## Au3Ba2SnZn4 (space group C222)
r²SCAN results
density of states within about 0.4 eV of the Fermi level: 0.471 states/eV per atom